## orthorhombic YRuO₃ (yttrium ruthenium oxide) in Pnma, #62, (100) surface, 8.7 Å thick
PBEsol results
magnetic moment: 0.03 μB/atom

## rhombohedral intermetallic CoPdNi₃ in R3m, #160, (112̄0) surface, 3.8 Å thick
PBEsol results
magnetic moment: 0.94 μB/atom

## Sr2NiMoO6 in Fm-3m
AM05 results
magnetic moment: 0.20 μB/atom

## rhombohedral LiOsF₆ (lithium osmium fluoride) in R3̄, #148
r²SCAN+rVV10 results
remark: doubtful: it relaxed to a cell whose proportions differ from the given one's by over 8%
magnetic moment: 0.38 μB/atom

## tetragonal intermetallic Hf₂CrIn in P4/mmm, #123, (110) surface, 11.5 Å thick
PBEsol results
magnetic moment: 0.17 μB/atom

## monoclinic intermetallic Fe₂Pt₂PdNi in Cm, #8, (010) surface, 5.7 Å thick
HSE12 results
magnetic moment: 1.48 μB/atom

## orthorhombic Pd₂Co₂Ni₂Ge₃ (palladium cobalt nickel germanide) in Amm2, #38
PBEsol results
magnetic moment: 0.04 μB/atom

## LaCo2Pt3 in Cmmm
HSE06 results
magnetic moment: 0.74 μB/atom